## SrZrSbPO₈ (Cm, #8), cell parameters taken from SrZrSbAsO₈
HSE06 hybrid DFT results
calculated energy band gap: 4.72 eV

## GeAs₄STe₆ (P-3m1, #164)
r²SCAN+rVV10 results
atomic volume: 26.8 Å^3/atom

## LiRuO₃ (R-3c, #167)
r2SCAN meta-GGA results
atomic volume: 9.6 Å^3/atom

## YOI (R-3m)
r²SCAN+D3(BJ) results
calculated lowest direct band-gap energy E_dir: 2.820 eV